Computed values

Crystal; Symmetry; Theory; Remark; Result
Hf2ZrSiSe8; P-42m, No. 111; DFT-LDA; doubtful: the gap is so narrow that the bands may be crossed or inverted; calculated direct gap E_g,dir 0.146 eV
Nb2Rh3; I4/mmm, No. 139; PET-OMat-S (machine-learned potential); -; cell volume per atom 16 Å³/atom
Ge3Se4; C2/m, No. 12; r2SCAN meta-GGA; -; formation energy per atom -0.1 eV per atom
CuZnHgBS4; I-4, No. 82; PET-OMAD-S (machine-learned potential); -; bulk modulus B_0 87 GPa